DFT-r2SCAN predicts that Rb2TlZrOF5 (I4mm, #107) has a mean Rb Bader volume of 29.4 Å^3, a mean Tl Bader volume of 28.0 Å^3, a mean Zr Bader volume of 10.1 Å^3, a mean O Bader volume of 20.6 Å^3 and a mean F Bader volume of 17.5 Å^3. DFT-r2SCAN predicts that Ca2LaGaN (P4/mmm) has a La 5d electron count per atom (filled states) of 2.0, a centre of gravity of the occupied La 5d states with respect to the Fermi energy of -1.56 eV, a La 4f electron count per atom (filled states) of 0.2, a centre of gravity of the occupied La 4f states with respect to the Fermi energy of -1.32 eV, a Ga 4s electron count per atom (filled states) of 1.5 and a centre of gravity of the occupied Ga 4s states with respect to the Fermi energy of -5.34 eV.